r²SCAN+rVV10 gives trigonal TiPd2O6 (#162) a formation energy of -1.4 eV/atom.
optB88-vdW+SOC gives MnCo2Ge (Fm-3m) (at 10 GPa) a density of states within about 0.2 eV of the Fermi level of 0.301 states/eV per atom, a largest spin moment on one atom of 2.953 μB and a largest orbital moment on one atom, in size of 0.028 μB. When MnCo2Ge (Fm-3m) at ambient pressure is measured, the ordered moment is 3.61 μB (for Mn, spin moment, neutron scattering).
HSEsol predicts that V5RuSi2 (P-4m2) has a density of states within about 0.2 eV of the Fermi level of 0.351 states/eV per atom.
DFT (LDA) gives hexagonal F (#176) (at 1 GPa) a calculated band gap of 2.3 eV.